DFT results

Calculations on Pb4SeTe3 (R-3m) with GFN1-xTB (tight binding) yield a volume of 29.0 Å³/atom.

With PBE+D3(BJ), we obtain for CdI2-type hafnium diselenide a volume of 24.2 Å³/atom.

With EAM (force field), we obtain for Ag2AlCu2 (Immm, No. 71) (-2.4% biaxial strain in the (100) plane) an energy relative to the unstrained cell of 9.815 meV/atom and a mean in-plane stress, positive in tension of -4.243 GPa.

Calculations on Co2Fe3Ni (P2/m, No. 10) (+1% biaxial strain in the (100) plane) with MEAM (force field) yield a volume of 11.7 Å³/atom.

With r2SCAN, we obtain for NaBiO2 (R-3m) a theoretical smallest direct gap of 1.942 eV.

Calculations on O4SiW (I-4m2, No. 119) with PBEsol yield a theoretical band gap of 0.84 eV.

Calculations on CuH12N2O6Sn (P-1, No. 2) (+3% biaxial strain in the (100) plane, other dimensions held) with rev-vdW-DF2 yield a theoretical band gap of 0.75 eV.

Calculations on C6Fe2La3Ru6 (Fmmm, No. 69) with PBE yield a lattice constant a of 5.389 Å, a lattice constant b of 9.866 Å and a lattice constant c of 16.37 Å.

With PBEsol, we obtain for Ge2O8PbSi (Cmmm, No. 65) (on the lattice of SnGe2SiO8) (remark: doubtful) a static dielectric constant of 17.9.

With PBE, we obtain for F3Li2Na (I4/mmm, No. 139) (-2% uniaxial strain along [001]) an electron effective mass of 0.71 m_e.

With PBE, we obtain for Cu3S2Se (P-6m2, No. 187) a density of states within about 0.4 eV of the Fermi level of 0.359 states/eV per atom.

With WC, we obtain for Lu2Pd2Pb (P4/mbm) a density of states within about 0.2 eV of the Fermi level of 0.536 states/eV per atom.

With PBE, we obtain for Mn6IrPt (P-6m2) an elastic constant C33 of 574.4 GPa and an elastic constant C44 of 159.5 GPa.

Calculations on Al2Ru (I4/mmm, No. 139) (-0.5% biaxial strain in the (001) plane) with PBE yield an energy relative to the unstrained cell of 0.719 meV/atom and a mean in-plane stress, positive in tension of -1.599 GPa.

With PET-OMat-S (machine-learned potential), we obtain for FeNi3Si8 (Cmmm, No. 65) a volume of 13.1 Å³/atom.

With PET-MAD-S 1.6+D3(BJ) (machine-learned potential), we obtain for AlGa2N3 (P3m1, No. 156) (-2.4% uniaxial strain along [11-20]) an energy relative to the unstrained cell of 6.420 meV/atom and a uniaxial stress, positive in tension of -7.894 GPa.